Computed values

- the product complex of the gas-phase reaction Hf(CH3)2Cp2 + SiH(NH2)3 → HfH(CH3)2Cp + Si(NH2)3(cyclo[CHCHCHCHCH]), singlet; second reactant: a molecular model of a hydride on nitride; surface modeled: silicon nitride: ωB97X-D3(BJ) bond order (Mayer) of the longer extra hafnium–nitrogen bond joining the two reactants 0.33, Hirshfeld charge of the first reactant fragment -0.22 e